Sn2GeSi3N8 (space group No. 9) | revPBE0 | enthalpy of mixing ΔH_mix from the Cc end members Ge3Si3N8 and Sn3Si3N8 -25.67 meV atom⁻¹